Cr3MnSe4 [#10], [100] axis strained uniaxially by +2.4% by DFT-r2SCAN => density of states within about 0.2 eV of the Fermi level 0.693 states/eV per atom, spin polarisation near the Fermi level -20.43 %, largest spin moment on one atom 4.052 μB
In4PO4I [#12], [100] axis strained uniaxially by +3% by DFT-PBEsol => density of states within about 0.2 eV of the Fermi level 0.340 states/eV per atom, energy relative to the unstrained cell 3.296 meV/atom, uniaxial stress, positive in tension 1.881 GPa